1. amorphous SiO$_2$ with 4.1 OH groups/nm², surface O atom (bonded to Si, and to Sb of the adsorbate; 0.4 Å below the adsorbate-free surface's top heavy atom; one of 2 alike) beside the adsorbed product of the step O-H* + O-SbCl2* → (O)2SbCl* + HCl (earlier: SbCl3 binds at O-H and loses Cl as HCl), areal coverage of 0.69 per square nanometer: r2SCAN+rVV10 (remark: one small patch, and a learned potential made the glass; the surface is metastable, as it has a lower form; the product may have lower forms) O–Si bond length 1.61 Å, distance from surface O to the bonded Sb atom of the adsorbate 1.95 Å